First-principles data

crystal & symmetry & case & functional & remark & initial-state shift in Zn 2p core-electron binding energy (ΔCEBE) from its perfect-crystal value, for a single atom 2.2 Å from the defect center [eV] & mean initial-state In 3d binding energy shift of 3 atoms at 2.4 Å from the defect centre, relative to the pristine crystal [eV] \\
\hline
IGZO & P2/m, no. 10 & P$_{\mathrm{O}}$ center, q = -1 defect on the O lattice site having 1 Zn at d = 1.98 Å and 3 In at d = 2.15–2.17 Å, Ga/Zn row-ordered cell & r2SCAN & such values missed their lab check, which had only other elements & 0.39 & -0.31 \\